First-principles data

HSE06 run on hexagonal boron nitride, V_B, at the measured lattice, charge -1, spin 1, about D3h symmetry, nucleus: B with 3 N at 1.44 to 1.45 Å, 2.81 Å from the atom with the most spin, mean of 3 alike (remark: in a test radical the isotropic part was over 25% off the all-electron value) finished: smallest-magnitude principal value of the ¹¹B hyperfine tensor = 0.14 MHz, intermediate-magnitude principal value of the ¹¹B hyperfine tensor = -1.18 MHz, ¹¹B hyperfine tensor eigenvalue of largest magnitude = -1.70 MHz, core-polarization contribution to the ¹¹B isotropic hyperfine coupling constant = 0.16 MHz
r²SCAN+rVV10 run on O-deficient, N-doped monoclinic HfO2 (P21/c), 6.25% of anion sites holding N and 3.12% of O sites empty for charge neutrality, no applied stress or strain, modeled with a Hf32O58N4 cell (remark: not checked against measurements) finished: Hill average of the bulk modulus, KH = 221 GPa, Hill average of the shear modulus, μH = 103 GPa
r2SCAN run on a Si dangling bond (backed by three C) near the interface of SiO2 on the polar faces of 4H-SiC (model 3), 0.7 Å into the 4H-SiC from interface 1, the Si face, (0001), of 4H-SiC against SiO2 (remark: one site in one model; the same calculation in HSE06 failed its lab check) finished: effective correlation energy U (negative for negative-U behavior), charge state 0 = 1.37 eV
rev-vdW-DF2 run on reaction TiCl4* + SiH3* → TiCl3* + SiH3Cl* on Si-terminated TiSi(210) (axes b < c < a) (remark: this method puts whole depositions too far uphill) finished: energy of reaction with all species adsorbed separately = 0.07 eV